Computed values

r2SCAN meta-GGA run on Co2RhNi3Mg6 (Immm), +1% biaxial strain in the (001) plane finished: largest Mg–ligand distance in the first coordination shell = 2.650 Å, out-of-plane strain normal to (001) = -0.608 %